Calculated properties

an interstitial O2 molecule in amorphous InGaZnO4 (cooled at 270 K/ps), mean over sites beside voids by DD-PBE0 (remark: a learned potential made the glass; not checked against measurements, and a related check on crystals missed) → E_c − ε(0/2−) 0.99 eV, E_c − ε(0/−) 1.19 eV, E_c − ε(−/2−) 0.76 eV
single F-for-O substitution in amorphous-phase Ga2O3, at an O site with original Ga–O bond lengths of 1.90, 1.90 and 1.98 Å by HSE06 (remark: a learned potential made the glass; not checked against measurements; one site in one model) → E_c − ε(+/−) 0.03 eV
interstitial hydrogen in amorphous gallium zinc oxide (Ga:Zn = 1:2), S5 (156-atom structural model) by HSE06 (relaxed in HSE06) (remark: a learned potential made the glass; not checked against measurements; the RPA puts such levels lower in energy) → level depth E_C − ε(+1/-1) with each charge at its own most stable site (charge -1 limited to the hydride form) -0.15 eV, depth of the thermodynamic transition level ε(+1/-1) below the CBM, using the most stable site for each charge -0.04 eV
interstitial oxygen in amorphous indium gallium oxide (In:Ga = 2:1), site with a peroxide local minimum at q = 0, O–cation distances 2.15 Å (In) and 2.15 Å (In) at one end, 1.93 Å (Ga) and 2.30 Å (In) at the other by DD-PBE0 (remark: a learned potential made the glass; not checked against measurements, and a related check on crystals missed; one site in one model) → E_c − ε(0/2−) 0.85 eV, ε(0/2−) − E_v 2.46 eV